Calculated properties

BaBiSe2F in P4/nmm, No. 129, +1.5% uniaxial deformation along [110], cell otherwise fixed by evGW0@r²SCAN -> computed lowest direct band-gap energy E_dir 0.768 eV
B3N2As in R32, No. 155 by HISS -> computed lowest direct band-gap energy E_dir 2.910 eV
CN2OSe2 in P2_12_12_1, No. 19, pressurized to 4 GPa by HSE06+D3(BJ) -> computed lowest direct band-gap energy E_dir 1.616 eV
Au2HgSiSe3Te in Cm, on the lattice of Ag2HgSiSe3Te by HSE06 (remark: doubtful) -> computed lowest direct band-gap energy E_dir 0.496 eV
C12H16NiO2S8 in P-1, at 4 GPa by GW (G0W0 from PBEsol) -> computed lowest direct band-gap energy E_dir 1.352 eV
As4GeS8 in F-43m, at 4.5 GPa by LDA -> computed lowest direct band-gap energy E_dir 1.369 eV
Ag2PtI3Br in Amm2, No. 38 by SCAN -> computed lowest direct band-gap energy E_dir 0.796 eV
F in Cmce, No. 64, pressurized to 2 GPa by r²SCAN+D3(BJ) -> computed lowest direct band-gap energy E_dir 3.768 eV
C14H10B2Cl4O4 in P-1, No. 2 by r²SCAN+D3(BJ) -> computed lowest direct band-gap energy E_dir 3.003 eV
CaPbTl2Se2Br2 in R3m, No. 160 by HSE06 -> computed lowest direct band-gap energy E_dir 1.917 eV
V2Mn3CoSi2 in R3m, No. 160 by HSE06 (remark: doubtful) -> computed lowest direct band-gap energy E_dir 1.017 eV
C6FI2N3O6 in C2, No. 5, +2% uniaxial strain parallel to [001] by r²SCAN+D4+SOC -> computed lowest direct band-gap energy E_dir 2.191 eV